Mo2C (P-31m, trigonal), substitutional hafnium on the molybdenum site, 1/18 substitution | DFT (PBEsol) | density of states within about 0.4 eV of the Fermi energy: 0.609 states/eV per atom
FeAlF6 (R-3, rhombohedral), neutral aluminum vacancy, 32-atom supercell, referenced to the pure elements | r²SCAN+rVV10 (remark: doubtful: it includes the strain energy of another functional's geometry) | E_form: 14.20 eV
LiCaAs, (001) film, about 8 Å thick, with Ba for the outermost Ca | HSE06 hybrid DFT | computed band-gap energy: 0.78 eV
Hf2S (P6_3/mmc, hexagonal) | r2SCAN meta-GGA | density of states within about 0.4 eV of the Fermi energy: 0.457 states/eV per atom
SnPS3 (R-3, rhombohedral) | r2SCAN meta-GGA | computed band-gap energy: 1.69 eV
CdHg6SeTe2S4 (Cm, monoclinic) | r²SCAN-L (remark: doubtful: it includes the strain energy of another functional's geometry) | enthalpy of mixing ΔH_mix from the Imm2 end members CdHg6SeTe6 and CdHg6SeS6: 9.542 meV per atom
Na3Ca2TaO6 (Fddd), (001) surface, 9.8 Å film | HSEsol | electron affinity: 0.76 eV
anti-CdI2-type Ta2C, substitutional chlorine on the carbon site, doped with 25% chlorine | HSE12s | density of states within about 0.4 eV of the Fermi energy: 0.395 states/eV per atom
IrAsTe (Pmn2_1, orthorhombic) | DFT (PBEsol) (remark: without LO-TO splitting) | maximum zone-center phonon frequency (no LO-TO splitting): 271 cm⁻¹
Cd4ZnS5 (R3m, rhombohedral) | r2SCAN meta-GGA | mean atomic volume: 24.2 Å³/atom
Y8C2Se3S (C2/m, monoclinic) | PET-OMAD-S (machine-learned potential) | VRH shear modulus G: 38.87 GPa | VRH Young's modulus: 97.81 GPa | highest Γ-point phonon frequency of the simulation cell: 430.7 cm⁻¹ | enthalpy of mixing ΔH_mix from the Cmmm end members Y4CS2 and Y4CSe2: 3.483 meV per atom | Hill-averaged Poisson ratio: 0.258 | vL (polycrystal): 4.877 km s⁻¹
Y2Rh3PdIn2 (P3m1) | r2SCAN meta-GGA | lattice parameter along the a axis: 4.513 Å | lattice parameter c: 8.860 Å
MgSc3Ir2 (P4/mmm, tetragonal), substitutional cadmium on the magnesium site, 1/4 substitution | EV93 | density of states within about 0.4 eV of the Fermi energy: 0.536 states/eV per atom
Mg3V2O8 (R-3m, rhombohedral) | DFT (PBEsol) (remark: doubtful: the cell is unstable against strain in DFT) | elastic modulus C11: 187.6 GPa | elastic modulus C12: 91.77 GPa | elastic modulus C13: 85.09 GPa | elastic modulus C33: 329.3 GPa | elastic modulus C44: -60.89 GPa
La2PoTe (P4/mmm, tetragonal) | HSE06 hybrid DFT | density of states within about 0.4 eV of the Fermi energy: 0.642 states/eV per atom | enthalpy of mixing ΔH_mix from the Fm-3m end members LaPo and LaTe: 8.128 meV per atom
Hg6SeTe5 (P2), neutral Se-on-Te antisite (site 2 of 3), 24-atom cell | r2SCAN meta-GGA | average nearest-neighbor outward relaxation at the defect site: -0.111 Å | max. displacement of host atoms: 0.142 Å